{"compound": "α-cristobalite SiO2(101) with a single-silanol density of 4.9 nm⁻²", "system": "band of the antisymmetric N-C stretch of CH3 bonded to N (mixed with the rock of CH3 bonded to N; 2 modes per cell) at the reacting site after the step O-SiMe3* + Sn(NMe2)4 → O-Sn(NMe2)3* + SiMe3(NMe2) (earlier: SiMe3(NMe2) binds at O-H and loses NMe2 as HNMe2), 1.6 nm² cell", "method": "rev-vdW-DF2", "remark": "the product may have lower forms", "average length of the stretching bonds [Å]": 1.463}